Calculated properties

r²SCAN run on HfSiO4 (space group I41/amd), Ag on Hf's site (remark: the spin is unsure; this charge state isn't settled) finished: local moment on the Ag atom (charge 0, in its PAW sphere) = 0.24 μB, local moment on the Ag atom (charge -2, in its PAW sphere) = 0.59 μB